Calculated properties

Q: What does r2SCAN+rVV10 give for B1 RbBr?
A: The Pugh's ratio B/G is 2.11, the longitudinal speed of sound is 2.74 km s⁻¹, the transverse sound velocity is 1.48 km s⁻¹, the Debye sound velocity vD is 1.65 km s⁻¹, the ΘD is 143 K and the glass limit of κ_lat is 0.27 W/mK.
As measured, it has a longitudinal speed of sound of 2.58 km/s (298 K), a transverse speed of sound of 1.37 km/s (B1, polycrystal) and a Debye temperature of 130 K (measured at about half the Debye temperature).